DFT results

Within HISS, a V_O^{0} center in SrB2NbO6 in R-3 (30-atom cell) is found to have a density of states within about 0.4 eV of the Fermi level of 0.163 states/eV per atom.
In3MgCo in Pm-3m was studied in r²SCAN, where its density of states within about 0.4 eV of the Fermi level equals 0.469 states/eV per atom.
Sr substituting for Ba in BaCuSi in P213 (1 in 8) was studied in GGA-PBEsol, where its density of states within about 0.4 eV of the Fermi level equals 0.549 states/eV per atom.
Li substituting for Ag in EuAg4In8 in C2/m (1 in 8) was studied in GGA-PBEsol, where its density of states within about 0.4 eV of the Fermi level equals 0.586 states/eV per atom, its spin polarisation near the Fermi level equals 42.36 %, its net spin moment of the cell equals 13.96 μB and its largest spin moment on one atom equals 6.886 μB.
Within TM, Ge3Si2C in P3m1 (remark: doubtful: the average over energy may be far from the value at the Fermi level itself, and can even change the other way) is found to have a density of states within about 0.4 eV of the Fermi level of 0.143 states/eV per atom.
Within AM05, a Mg_Ag center in Zn4Cu5Ag in P4/mmm (1 in 4) is found to have a density of states within about 0.4 eV of the Fermi level of 0.245 states/eV per atom.
A neutral O interstitial in La2Y2Sn2O in I4/mmm (35-atom cell) was studied in HSE, where its density of states within about 0.4 eV of the Fermi level equals 0.576 states/eV per atom.
L12 Pd3V was studied in r2SCAN-L (remark: not the ground state), where its density of states within about 0.4 eV of the Fermi level equals 0.954 states/eV per atom, its spin polarisation near the Fermi level equals 68.75 % and its largest spin moment on one atom equals 1.435 μB.
epsilon-TiO was studied in vdW-DF2, where its density of states within about 0.4 eV of the Fermi level equals 0.230 states/eV per atom.
AgSr2GeSi2 in Fmmm was studied in HSE, where its density of states within about 0.4 eV of the Fermi level equals 0.144 states/eV per atom.
Within HSE03, a v_N^{0} center (site 2 of 4) in V2Ti3CN4 in I4mm (50-atom cell) is found to have a density of states within about 0.4 eV of the Fermi level of 0.358 states/eV per atom.
Zn3La5 in P4/mmm was studied in HSEsol, where its density of states within about 0.4 eV of the Fermi level equals 0.847 states/eV per atom.
An O_N center (site 3 of 6) in WNb6CN6 in Cm (1 in 12) was studied in HSE, where its density of states within about 0.4 eV of the Fermi level equals 0.070 states/eV per atom.
Within TASK, an As_Si center (6-fold site) in Pt2Si3 in P63/mmc (1 in 24) is found to have a density of states within about 0.4 eV of the Fermi level of 0.233 states/eV per atom.
Within r2SCAN+SOC, ZnCuPtY3Mg3 in P3 is found to have a density of states within about 0.4 eV of the Fermi level of 0.722 states/eV per atom.
Within r2SCAN+SOC, an Ag_Rh center in PtRhY in C2/m (1 in 12) is found to have a density of states within about 0.4 eV of the Fermi level of 0.700 states/eV per atom.